At the DFT-HSE06 level, the Ga(Si)-F(C) associate in 4H-SiC (most stable geometry for each charge state) (remark: not checked against measurements) shows a relaxation volume (charge 0) of 8.3 Å³, a slope of the formation energy with tensile biaxial strain in the (001) plane (charge 0) of -64 meV/%, a slope of the formation energy with tensile strain under uniaxial stress along [100] (charge 0, minimum over orientations) of -66 meV/% and a slope of the formation energy with tensile strain under uniaxial stress along [100] (charge 0, maximum over orientations) of 57 meV/%.
According to DFT-HSE06, Si on In's site next to a vacancy of P in zinc-blende InP (space group F-43m) (in its lowest form at each charge) (remark: the pair may not be bound) has a relaxation volume (charge +2, Fermi level at the valence band top) of -2.1 Å³, a relaxation volume (charge +2, Fermi level at the conduction band bottom) of 26.3 Å³, a slope of the formation energy with tensile biaxial strain in the (001) plane (charge +2, Fermi level at the valence band top) of 8 meV/%, a slope of the formation energy with tensile strain under uniaxial stress along [110] (charge +2, Fermi level at the valence band top, minimum over orientations) of -10 meV/% and a slope of the formation energy with tensile strain under uniaxial stress along [110] (charge +2, Fermi level at the valence band top, maximum over orientations) of 19 meV/%.
According to DD-r2SCAN, Ge on Zr's site next to Sr on Zr's site in monoclinic ZrO2 (space group P21/c) (in its lowest form at each charge) (remark: not checked against measurements) has a relaxation volume (charge -2, Fermi level at the valence band top) of 11.1 Å³, a relaxation volume (charge -2, Fermi level at the conduction band bottom) of 10.5 Å³, a slope of the formation energy with tensile biaxial strain in the (001) plane (charge -2, Fermi level at the valence band top) of -110 meV/% and a slope of the formation energy with tensile strain under uniaxial stress along [100] (charge -2, Fermi level at the valence band top) of -144 meV/%.
At the DFT-HSE06 level, the Be(i)-B(Ga) associate in wurtzite GaN (most stable geometry for each charge state) (remark: not checked against measurements) shows a relaxation volume (charge 0) of 3.3 Å³, a slope of the formation energy with tensile biaxial strain in the (001) plane (charge 0) of -177 meV/%, a slope of the formation energy with tensile strain under uniaxial stress along [100] (charge 0, minimum over orientations) of -154 meV/% and a slope of the formation energy with tensile strain under uniaxial stress along [100] (charge 0, maximum over orientations) of 127 meV/%.
According to DFT-r2SCAN, La on Zr's site next to Sr on Hf's site in HfZrO4 (space group Pc) (an ordered alloy, in its lowest form at each charge) (remark: not checked against measurements) has a relaxation volume (charge -1, Fermi level at the valence band top) of 28.8 Å³, a relaxation volume (charge -1, Fermi level at the conduction band bottom) of 26.7 Å³, a slope of the formation energy with tensile biaxial strain in the (001) plane (charge -1, Fermi level at the valence band top) of -465 meV/% and a slope of the formation energy with tensile strain under uniaxial stress along [100] (charge -1, Fermi level at the valence band top) of -70 meV/%.
At the DFT-HSE06 level, the V(O)-Sr(Hf) associate in m-HfO2 (most stable geometry for each charge state) (remark: not checked against measurements) shows a relaxation volume (charge -1, Fermi level at the valence band top) of 8.3 Å³ and a relaxation volume (charge -1, Fermi level at the conduction band bottom) of 8.2 Å³.
According to DD-r2SCAN, Ni on Ga's site in zinc-blende GaP (space group F-43m) (in its lowest form at each charge) (remark: not checked against measurements) has a relaxation volume (charge -1, Fermi level at the valence band top) of -4.7 Å³, a relaxation volume (charge -1, Fermi level at the conduction band bottom) of -1.8 Å³, a slope of the formation energy with tensile biaxial strain in the (001) plane (charge -1, Fermi level at the valence band top) of 30 meV/%, a slope of the formation energy with tensile strain under uniaxial stress along [110] (charge -1, Fermi level at the valence band top, minimum over orientations) of -1 meV/% and a slope of the formation energy with tensile strain under uniaxial stress along [110] (charge -1, Fermi level at the valence band top, maximum over orientations) of 30 meV/%.
At the DFT-r2SCAN level, the Y(Al)-Ca(Al) associate in alpha-Al2O3 (space group R-3c) (most stable geometry for each charge state) (remark: not checked against measurements) shows a relaxation volume (charge -1, Fermi level at the valence band top) of 24.8 Å³, a relaxation volume (charge -1, Fermi level at the conduction band bottom) of 16.9 Å³, a slope of the formation energy with tensile biaxial strain in the (001) plane (charge -1, Fermi level at the valence band top) of -904 meV/%, a slope of the formation energy with tensile strain under uniaxial stress along [100] (charge -1, Fermi level at the valence band top, minimum over orientations) of -336 meV/% and a slope of the formation energy with tensile strain under uniaxial stress along [100] (charge -1, Fermi level at the valence band top, maximum over orientations) of -303 meV/%.
According to DFT-r2SCAN, interstitial Cl next to a vacancy of Y in Al3Y (space group P63/mmc) (remark: another form may be the real one) has a relaxation volume (288-site supercell) of 4.4 Å³, a distance from the defect atom to the nearest Al atom of 2.40 Å, a distance from the Cl defect atom to the center of the vacant site of 1.62 Å and a Bader charge of the Cl defect atom of -1.12 e.
At the DFT-r2SCAN level, the N(As)-Ga(As) associate in zincblende GaAs (most stable geometry for each charge state) (remark: the spin is unsure) shows a relaxation volume (charge 0) of -24.9 Å³, a slope of the formation energy with tensile biaxial strain in the (001) plane (charge 0, minimum over orientations) of 112 meV/%, a slope of the formation energy with tensile biaxial strain in the (001) plane (charge 0, maximum over orientations) of 138 meV/%, a slope of the formation energy with tensile strain under uniaxial stress along [110] (charge 0, minimum over orientations) of 30 meV/% and a slope of the formation energy with tensile strain under uniaxial stress along [110] (charge 0, maximum over orientations) of 80 meV/%.
At the DD-r2SCAN level, Ca on Ga's site next to interstitial Li in beta-Ga2O3 (space group C2/m) (in its lowest form at each charge) (remark: not checked against measurements) shows a relaxation volume (charge 0) of 18.2 Å³, a slope of the formation energy with tensile biaxial strain in the (001) plane (charge 0) of -416 meV/% and a slope of the formation energy with tensile strain under uniaxial stress along [100] (charge 0) of -164 meV/%.
According to DD-r2SCAN, the Ga(Sn)-Ga(Sn) associate in rutile SnO2 (space group P42/mnm) (most stable geometry for each charge state) (remark: not checked against measurements) has a relaxation volume (charge -1, Fermi level at the valence band top) of -7.2 Å³ and a relaxation volume (charge -1, Fermi level at the conduction band bottom) of -15.8 Å³.
According to DFT-HSE06, the Na(i)-Sn(Si) associate in α-quartz SiO2 (most stable geometry for each charge state) (remark: not checked against measurements) has a relaxation volume (charge +1, Fermi level at the valence band top) of 25.3 Å³, a relaxation volume (charge +1, Fermi level at the conduction band bottom) of 42.1 Å³, a slope of the formation energy with tensile biaxial strain in the (001) plane (charge +1, Fermi level at the valence band top) of -99 meV/%, a slope of the formation energy with tensile strain under uniaxial stress along [100] (charge +1, Fermi level at the valence band top, minimum over orientations) of -75 meV/% and a slope of the formation energy with tensile strain under uniaxial stress along [100] (charge +1, Fermi level at the valence band top, maximum over orientations) of 7 meV/%.
According to DFT-r2SCAN, the H(i)-Se(Si) associate in Si-I (most stable geometry for each charge state) has a relaxation volume (charge +1, Fermi level at the valence band top) of 9.6 Å³, a relaxation volume (charge +1, Fermi level at the conduction band bottom) of 6.8 Å³, a slope of the formation energy with tensile biaxial strain in the (001) plane (charge +1, Fermi level at the valence band top) of -74 meV/%, a slope of the formation energy with tensile strain under uniaxial stress along [110] (charge +1, Fermi level at the valence band top, minimum over orientations) of -52 meV/% and a slope of the formation energy with tensile strain under uniaxial stress along [110] (charge +1, Fermi level at the valence band top, maximum over orientations) of -17 meV/%.